DFT results

Calculations on an In atom (bonded to 5 O at 2.05 to 2.34 Å) in amorphous In2O3 (defect-free, quenched sample 2) with r2SCAN with semicore states (remark: such values missed their lab check, which had only other elements; a learned potential made the glass) yield a QCC C_Q for In-115 of -301 MHz.

Calculations on an In atom (bonded to 5 O; 2.83 Å from the defect) at interstitial H (charge -1; as H on metal; nearest metals Ga at 1.7 Å, In at 2.3 Å, Ga at 2.5 Å, In at 2.8 Å and In at 3.1 Å) in amorphous In-Ga oxide (In:Ga = 1:5) with LAK on r2SCAN geometries (remark: such values missed their lab check, which had only other elements; a learned potential made the glass; usually not the lowest form at this charge) yield a QCC C_Q for In-115 of 315 MHz.

With r2SCAN with semicore states, we obtain for an In atom (bonded to 4 O at 1.97 to 2.21 Å) in InGaZnO$_4$ (amorphous, low density, 5.24 g/cm³) (undefected host, quenched structure no. 7) (remark: such values missed their lab check, which had only other elements; a learned potential made the glass; the sign means little, as η is near 1) a QCC C_Q for In-115 of 385 MHz.

Calculations on an In atom (bonded to 6 O at 2.05 to 2.27 Å) in non-crystalline In–Ga–Zn oxide with [In]:[Ga]:[Zn] = 4:1:1 (undefected host, quenched structure no. 2) with HSE06 on r2SCAN geometries (remark: such values missed their lab check, which had only other elements; a learned potential made the glass) yield a QCC C_Q for In-115 of -141 MHz.

With HSE06 on r2SCAN geometries, we obtain for an In atom (bonded to 6 O; 3.29 Å from the defect) at interstitial H (charge -1; as H on metal; nearest metals Zn at 1.6 Å, Zn at 1.7 Å, Ga at 3.1 Å, In at 3.3 Å and In at 3.3 Å) in non-crystalline In–Ga–Zn oxide with [In]:[Ga]:[Zn] = 3:1:2 (remark: such values missed their lab check, which had only other elements; a learned potential made the glass; usually not the lowest form at this charge) a QCC C_Q for In-115 of -213 MHz.

With HSE06 on r2SCAN geometries, we obtain for an In atom (bonded to 5 O and 1 H; to 6 O without the defect; 2.00 Å from the defect) at interstitial H (charge -1; as H on metal; nearest metals In at 1.9 Å, In at 2.0 Å, In at 2.2 Å, Zn at 2.9 Å and In at 3.5 Å) in amorphous In-Ga-Zn oxide (In:Ga:Zn = 5:1:6) (remark: such values missed their lab check, which had only other elements; a learned potential made the glass; usually not the lowest form at this charge; includes a lasting rearrangement of the glass; the sign means little, as η is near 1) a QCC C_Q for In-115 of 220 MHz.

Calculations on an In atom (bonded to 5 O; 3.98 Å from the defect) at an O vacancy (charge 0; the missing O was bonded to 1 In, 1 Ga and 2 Zn; nearest metals Zn at 1.5 Å, Ga at 1.7 Å, In at 1.9 Å, Zn at 2.6 Å and Zn at 3.6 Å) in non-crystalline In–Ga–Zn oxide with [In]:[Ga]:[Zn] = 2:1:2 with r2SCAN (remark: such values missed their lab check, which had only other elements; a learned potential made the glass) yield a QCC C_Q for In-115 of 275 MHz and a η (EFG) of 0.39.

Calculations on an In atom (bonded to 6 O at 2.05 to 2.30 Å) in amorphous In-Zn oxide (In:Zn = 2:1) (defect-free, quenched sample 2) with LAK on r2SCAN geometries (remark: such values missed their lab check, which had only other elements; a learned potential made the glass) yield a QCC C_Q for In-115 of -170 MHz.

Calculations on an In atom (bonded to 6 O; 3.81 Å from the defect) at interstitial H (charge -1; as a hydroxyl; nearest metals In at 2.6 Å, Ga at 2.7 Å, In at 2.7 Å, In at 2.7 Å and In at 2.8 Å) in non-crystalline In–Ga–Zn oxide with [In]:[Ga]:[Zn] = 10:1:1 with LAK on r2SCAN geometries (remark: such values missed their lab check, which had only other elements; a learned potential made the glass; it may ionize in a larger cell; metals trap two of the electrons, and in HSE06 such forms are almost never as stable as charge +1) yield a QCC C_Q for In-115 of 198 MHz.

Calculations on an In atom (bonded to 6 O at 2.04 to 2.47 Å) in indium gallium oxide (amorphous, 3 In per 1 Ga) (undefected host, quenched structure no. 2) with r2SCAN (remark: such values missed their lab check, which had only other elements; a learned potential made the glass) yield a QCC C_Q for In-115 of 319 MHz and a η (EFG) of 0.07.

With r2SCAN, we obtain for an In atom (bonded to 6 O; 2.53 Å from the defect) at interstitial H (charge -1; as a hydroxyl; nearest metals Ga at 2.4 Å, In at 2.5 Å, Ga at 2.8 Å, Ga at 2.9 Å and In at 3.0 Å) in non-crystalline In–Ga–Zn oxide with [In]:[Ga]:[Zn] = 1:2:1 (remark: such values missed their lab check, which had only other elements; a learned potential made the glass; it may ionize in a larger cell; metals trap two of the electrons, and in HSE06 such forms are almost never as stable as charge +1; includes a lasting rearrangement of the glass) a QCC C_Q for In-115 of -137 MHz and a η (EFG) of 0.67.

With HSE06 on r2SCAN geometries, we obtain for an In atom (bonded to 6 O; 3.47 Å from the defect) at interstitial H (charge +1; as a hydroxyl; nearest metals Ga at 2.5 Å, Ga at 2.6 Å, Ga at 2.6 Å, In at 2.8 Å and In at 2.9 Å) in indium gallium oxide (amorphous, 2 In per 1 Ga) (remark: such values missed their lab check, which had only other elements; a learned potential made the glass) a QCC C_Q for In-115 of 241 MHz.